r2SCAN+SOC gives Ta2HfAsP2 in Amm2 (on the lattice of Ta2NbAsP2) a density of states within about 0.2 eV of the Fermi energy of 0.571 states/eV per atom.
HSE06 hybrid DFT predicts that HfZrCN in No. 123 has a density of states within about 0.2 eV of the Fermi energy of 0.183 states/eV per atom and a mean Fermi speed of 10.79 10⁵ m/s.
WC gives CaZnGa₂ in No. 63 a density of states within about 0.2 eV of the Fermi energy of 0.365 states/eV per atom.
r2SCAN+rVV10 predicts that TiVGe in I4/mmm has a density of states within about 0.2 eV of the Fermi energy of 0.515 states/eV per atom.
DFT (PBEsol) gives NbRuCu₄ in No. 216 a density of states within about 0.2 eV of the Fermi energy of 0.593 states/eV per atom, a VRH shear modulus G of 86.45 GPa, an E_Hill of 229.0 GPa, an elastic stiffness c11 of 359.9 GPa, an elastic stiffness c12 of 146.2 GPa and an elastic stiffness c44 of 74.98 GPa.
DFT (PBEsol) predicts that MgRhZnGa in F-43m has a density of states within about 0.2 eV of the Fermi energy of 0.380 states/eV per atom, a mean Fermi speed of 8.165 10⁵ m/s, an elastic stiffness c11 of 114.2 GPa, an elastic stiffness c12 of 122.8 GPa, an elastic stiffness c44 of 68.05 GPa and an unscreened plasma energy averaged over polarisation directions of 6.782 eV.
MS-PBEl predicts that Mg₃ZrPt₄ in No. 229 has a density of states within about 0.2 eV of the Fermi energy of 0.535 states/eV per atom.
r2SCAN+rVV10 predicts that D022 vanadium trialuminide in No. 139 (+2.25% [100]/[001] shear strain) has a density of states within about 0.2 eV of the Fermi energy of 0.215 states/eV per atom and a mean Fermi speed of 2.028 10⁵ m/s.
r2SCAN+SOC predicts that Zr₃Cu₂ in No. 139 has a density of states within about 0.2 eV of the Fermi energy of 0.738 states/eV per atom.
AM05 gives ZrWCoSi₂ in No. 119 (+3% isotropic strain within the (110) plane) a density of states within about 0.2 eV of the Fermi energy of 0.905 states/eV per atom, a spin polarization around the Fermi energy of -31.36 %, a maximum local spin moment of 0.940 Bohr magnetons, a strain-induced change in total energy of 28.30 meV per atom and a direction-averaged in-plane stress σip (positive for tension) of 9.873 GPa.
r2SCAN+SOC predicts that Ba₅In in No. 123 (+2.4% isotropic strain within the (100) plane) has a density of states within about 0.2 eV of the Fermi energy of 1.431 states/eV per atom, a strain-induced change in total energy of 4.859 meV per atom and a direction-averaged in-plane stress σip (positive for tension) of 0.574 GPa.
optB88-vdW gives Ti₃Co in No. 194 a density of states within about 0.2 eV of the Fermi energy of 1.619 states/eV per atom.
SCAN predicts that TiW₂Mo₂C₅ in No. 156 has a density of states within about 0.2 eV of the Fermi energy of 0.322 states/eV per atom, a spin polarization around the Fermi energy of 24.67 % and a maximum local spin moment of 0.457 Bohr magnetons.
HSE06 hybrid DFT gives Au3Cu in P63/mmc a density of states within about 0.2 eV of the Fermi energy of 0.267 states/eV per atom.
r2SCAN+D3(BJ) predicts that Si₂CGe in No. 186 (-2.25% isotropic strain within the (0001) plane) has a density of states within about 0.2 eV of the Fermi energy of 0.195 states/eV per atom, a strain-induced change in total energy of 11.39 meV per atom and a direction-averaged in-plane stress σip (positive for tension) of -5.705 GPa.
BEEF-vdW predicts that TiRuPdPt in No. 47 has a density of states within about 0.2 eV of the Fermi energy of 0.952 states/eV per atom and a mean Fermi speed of 3.319 10⁵ m/s.
MS2 predicts that VIr3 in Pm-3m has a density of states within about 0.2 eV of the Fermi energy of 0.470 states/eV per atom and a mean Fermi speed of 5.263 10⁵ m/s.
DFT (PBEsol) predicts that BaFe₂C₂ in No. 139 (+1.5% isotropic strain within the (001) plane) has a density of states within about 0.2 eV of the Fermi energy of 0.566 states/eV per atom, a strain-induced change in total energy of 6.759 meV per atom and a direction-averaged in-plane stress σip (positive for tension) of 5.334 GPa.
r2SCAN+rVV10 gives MgNiCuSn in F-43m a density of states within about 0.2 eV of the Fermi energy of 0.281 states/eV per atom, a mean Fermi speed of 9.245 10⁵ m/s, an unscreened plasma energy averaged over polarisation directions of 6.543 eV and an orientation-averaged ρλ product of 10.79 10⁻¹⁶ Ω m².
HSE06 hybrid DFT predicts that YScSb₂ in No. 166 has a density of states within about 0.2 eV of the Fermi energy of 0.104 states/eV per atom.
PBEsol+SOC predicts that ordered LuZnAl₂Si₀.₅Ge₀.₅ in No. 38 (using the La₂Zn₂Al₄SiGe cell parameters) has a density of states within about 0.2 eV of the Fermi energy of 0.530 states/eV per atom.
DFT (PBEsol) predicts that LaScS2 in R-3m (on the lattice of LaYS2) has a density of states within about 0.2 eV of the Fermi energy of 0.589 states/eV per atom, a mean Fermi speed of 5.316 10⁵ m/s, an unscreened plasma energy averaged over polarisation directions of 5.118 eV, an unscreened plasma energy in the basal plane of 4.881 eV, a Drude plasma energy ħω_p along the c axis of 5.561 eV and an orientation-averaged ρλ product of 12.68 10⁻¹⁶ Ω m².
r2SCAN meta-GGA predicts that Au₂SnSb in No. 166 (-1.5% isotropic strain within the (11-20) plane) has a density of states within about 0.2 eV of the Fermi energy of 0.445 states/eV per atom, a mean Fermi speed of 10.59 10⁵ m/s, a strain-induced change in total energy of 3.367 meV per atom and a direction-averaged in-plane stress σip (positive for tension) of -1.588 GPa.
r2SCAN meta-GGA predicts that MgCuO₂ in No. 67 (-3% uniaxial strain parallel to [010]) has a density of states within about 0.2 eV of the Fermi energy of 0.244 states/eV per atom, a strain-induced change in total energy of 6.976 meV per atom and a uniaxial stress (tension positive) of -8.195 GPa.
optB86b-vdW gives TaPt₂ in No. 139 a density of states within about 0.2 eV of the Fermi energy of 0.417 states/eV per atom and a mean Fermi speed of 5.121 10⁵ m/s.
r2SCAN meta-GGA predicts that FeN₄ (iron tetranitride) in No. 2 (ε_biax = -3% in the (001) plane, all other strains zero) has a density of states within about 0.2 eV of the Fermi energy of 0.185 states/eV per atom, a maximum local spin moment of 0.000 Bohr magnetons, a strain-induced change in total energy of 32.38 meV per atom and a direction-averaged in-plane stress σip (positive for tension) of -24.92 GPa.
SCAN gives ZrIrCoAl in F-43m (-1.2% biaxial strain in the (001) plane) a density of states within about 0.2 eV of the Fermi energy of 0.239 states/eV per atom, a mean Fermi speed of 5.230 10⁵ m/s, a spin polarization around the Fermi energy of 99.79 % and a maximum local spin moment of 1.372 Bohr magnetons.
HISS predicts that ZrTaSi in I4/mmm has a density of states within about 0.2 eV of the Fermi energy of 0.305 states/eV per atom.
HSE03 predicts that FeSi in Pm-3m (at 9 GPa) (remark: doubtful: the average over energy may be far from the value at the Fermi level itself, and can even change the other way) has a density of states within about 0.2 eV of the Fermi energy of 0.099 states/eV per atom.
HSE06 hybrid DFT gives BaPdGa₃ in No. 107 a density of states within about 0.2 eV of the Fermi energy of 0.384 states/eV per atom.
OFR2 gives WAs₂ (tungsten diarsenide) in No. 12 (+3% axial strain along [010] at fixed cross-section) a density of states within about 0.2 eV of the Fermi energy of 0.429 states/eV per atom, a strain-induced change in total energy of 10.21 meV per atom and a uniaxial stress (tension positive) of 6.283 GPa.
r2SCAN+D3(BJ) predicts that NiTe in R-3m has a density of states within about 0.2 eV of the Fermi energy of 0.657 states/eV per atom and a mean Fermi speed of 5.179 10⁵ m/s.